| Crystal | Symmetry | System | Method | Remark | Result |
|---|---|---|---|---|---|
| alpha-Al2O3 | R-3c | interstitial Si | hybrid DFT (HSE06) | a lower state may be missing; the host's gap may be too narrow; this method missed its lab check | (0/-2) defect level above the top of the valence band 7.04 eV; (0/-2) defect level below the bottom of the conduction band 1.07 eV; (-2/-4) defect level above the top of the valence band 7.71 eV; (-2/-4) defect level below the bottom of the conduction band 0.40 eV |
| EI fragmentation Ni(C<sub>2</sub>H<sub>4</sub>)(CO)<sub>2</sub> + e⁻ → [CO]⁺ + Ni(C<sub>2</sub>H<sub>4</sub>)(CO) + 2e⁻ (gas phase) | - | - | r2SCAN-D4//ωB97X-D3(BJ) | not checked against measurements | reaction threshold energy from thermochemistry at 0 K 15.76 eV |
| Σ17 (530)[001] symmetric tilt grain boundary in diamond-structure silicon | - | - | DFT-PBEsol | not checked against measurements | W<sub>sep</sub> 2.55 J/m2 |
| amorphous HfO<sub>2</sub> with 6.7 OH/nm² after adsorption of 5.0 HF/nm² | - | simulation cell with a 1.20 nm² cross-section parallel to the surface | HSE06//r2SCAN+rVV10 | a rebuilt layer, which a real surface needn't reach; one patch of a glass that a learned potential made | E<sub>VBM</sub> − E<sub>vac</sub> for the upper half of the slab -7.69 eV; LUMO energy of the top half of the slab with respect to the vacuum level -1.43 eV |